With PBE0-D3(BJ)/SMD//B3LYP-D4 with no outer waters, we obtain for the aqueous conversion of [Ce(C2O4)(H2O)6]⁺ (dodecahedral, doublet, ligand bound by 2 carboxyl O) to [Ce(C2O4)(H2O)7]⁺ (capped square antiprismatic, doublet, ligand bound by 2 carboxyl O) (balanced by liquid water; ligand, in any protonation state: oxalate) (remark: not checked against measurements) a ΔG°(25 °C) of 6.7 kJ mol⁻¹.